First-principles data

Compound, Space group, System, Theory, Remark, E_f [eV]
Cd3Zn4S7, "Cm, monoclinic", "neutral sulfur vacancy defect (site 4 of 7), 28-atom cell, from the pure elements", r²SCAN+D3(BJ), -, 2.89
Ti4AuAg, P4/mmm, "neutral Au vacancy, 24-atom cell, from the pure elements", TM, doubtful: it includes the strain energy of another functional's geometry, 2.42
ZnIn5Te8, "C2, monoclinic", "neutral tellurium vacancy defect (site 4 of 4), 28-atom cell, from the pure elements", DFT (r2SCAN), -, 0.53
Au7AgGa2Sb2, "I4/mmm, tetragonal", "neutral antimony vacancy defect, 24-atom cell, from the pure elements", PET-OMAD-S (machine-learned potential), -, 1.06
Cd5HgTe6, R3, "neutral Cd vacancy (site 1 of 3), 24-atom cell, from the pure elements", DFT (r2SCAN), -, 2.91
Ta4MoS3Se7, R3m, "neutral S vacancy (site 3 of 3), 45-atom cell, from the pure elements", rVV10, -, 3.11
WPd6Zn, "P4/mmm, tetragonal", "neutral tungsten vacancy defect, 32-atom cell, from the pure elements", r²SCAN+D3(BJ)-ATM, -, 0.97
Sc2In2GaN5, "R-3m, rhombohedral", "neutral scandium antisite on the indium site, 30-atom cell, from the pure elements", DFT-PBEsol, -, -4.32
Ti3TaWC5, "R3m, rhombohedral", "neutral titanium vacancy defect (site 2 of 3), 40-atom cell, from the pure elements", r²SCAN+rVV10+SOC, doubtful: it includes the strain energy of another functional's geometry, 7.67
Cd8S4SeTe3, "P1, triclinic", "neutral sulfur vacancy defect (site 1 of 4), 32-atom cell, from the pure elements", PET-OMat-S+D3(BJ) (machine-learned potential), -, 2.74
Mg2ZrPt3, P-3m1, "neutral Mg vacancy (site 1 of 3), 36-atom cell, from the pure elements", r²SCAN+SOC, doubtful: it includes the strain energy of another functional's geometry, 2.89
CuSeO4, "C2/c, monoclinic", "neutral selenium vacancy defect, 36-atom cell, from the pure elements", r²SCAN+D4, doubtful: it includes the strain energy of another functional's geometry, 5.25
FeGa4, "Im-3m, cubic", "neutral iron antisite on the gallium site, 25-atom cell, Fe-rich", DFT (r2SCAN), -, 0.74
SrAl2As2, "R-3m, rhombohedral", "neutral strontium vacancy defect, 35-atom cell, from the pure elements", hybrid DFT (HSE06), doubtful: it includes the strain energy of another functional's geometry, 3.39
MnO2, "Pnnm, orthorhombic", "neutral manganese vacancy defect, 24-atom cell, O-rich", DFT-PBEsol, -, 2.03
Pd6Ag2Ge, P-62m, "neutral Ag-on-Pd antisite (13-fold site), 27-atom cell, from the pure elements", hybrid DFT (HSE06), doubtful: it includes the strain energy of another functional's geometry, 0.11